DFT results

| Compound | System | Theory | Remark | XPS binding-energy shift of W 4f from the same atom's defect-free value [eV] |
|---|---|---|---|---|
| orthorhombic Hf0.5Zr0.5O2 between W(001) electrodes with 6.0 more O per nm² | W atom (bonded to 1 O at 2.16 Å and 10 W at 2.73 to 3.28 Å; bonded to the added O; 3.1 Å into the electrode from the electrode's outer plane that the polarization points towards) at interstitial O (3.0 Å into the electrode from the electrode's outer plane that the polarization points towards) in a stack | r²SCAN ΔSCF | atoms' shifts narrowly missed their lab check; one small model of the interface; the stack has a lower, rebuilt form | 0.34 |